DFT results

formula  space group  system  theory  remark  result
MnTaTe₂  -  neutral vacant Mn site in a sheet, 32-atom host supercell  PBEsol  -  density of electronic states g(E) within roughly 0.4 eV on either side of the Fermi level 0.634 states/eV per atom; degree of spin polarisation around EF -1.02 %; total spin magnetic moment of the cell 3.629 μ_B; maximum local spin moment 2.086 μ_B
Au₂BiIn  Pmmn, No. 59  -  r2SCAN+SOC  -  density of electronic states g(E) within roughly 0.4 eV on either side of the Fermi level 0.360 states/eV per atom
AuCuIr₄Zn₆  C2/m, No. 12  -  LDA  -  density of electronic states g(E) within roughly 0.4 eV on either side of the Fermi level 0.257 states/eV per atom
AlGa₄Rh  I4/mcm, No. 140  Si replacing Al, substituted fraction x = 1/4  PBEsol  doubtful  density of electronic states g(E) within roughly 0.4 eV on either side of the Fermi level 0.353 states/eV per atom
Co₄Ge₄Nb₃  Immm, No. 71  -  r2SCAN  -  density of electronic states g(E) within roughly 0.4 eV on either side of the Fermi level 0.622 states/eV per atom
V7Rh  I4/mmm  Mo substituting for V (next to 1 Rh and 13 V), 1 in 28  HSE12  -  density of electronic states g(E) within roughly 0.4 eV on either side of the Fermi level 0.611 states/eV per atom
BaBi₂In₃  C2/m, No. 12  -  HSE12s  -  density of electronic states g(E) within roughly 0.4 eV on either side of the Fermi level 0.350 states/eV per atom
ordered Ta₀.₆₂₅Nb₀.₃₇₅C  R3̄m, No. 166  O replacing C (site 1 of 4), 12.5% O doping  MS0  -  density of electronic states g(E) within roughly 0.4 eV on either side of the Fermi level 0.336 states/eV per atom
WPt12  Im-3  -  PBEsol  -  density of electronic states g(E) within roughly 0.4 eV on either side of the Fermi level 1.076 states/eV per atom
Fe₃Mn₃Ni₄Pt₂  P2/m, No. 10  neutral antisite Pt on the Mn sublattice (next to 4 Mn, 6 Ni and 2 Pt), 36-atom host supercell  PBEsol  -  density of electronic states g(E) within roughly 0.4 eV on either side of the Fermi level 0.928 states/eV per atom; degree of spin polarisation around EF -17.97 %; total spin magnetic moment of the cell 38.45 μ_B; maximum local spin moment 3.180 μ_B
AgAuRhZn₃  I4/mmm, No. 139  -  BEEF-vdW  -  density of electronic states g(E) within roughly 0.4 eV on either side of the Fermi level 0.291 states/eV per atom; enthalpy of mixing ΔH_mix from the P4/mmm end members RhAu₂Zn₃ and RhAg₂Zn₃ -12.90 meV atom⁻¹
Zr5Te6  P-3m1  Bi substituting for Zr (site 2 of 4), 1 in 15  PBEsol  -  density of electronic states g(E) within roughly 0.4 eV on either side of the Fermi level 0.596 states/eV per atom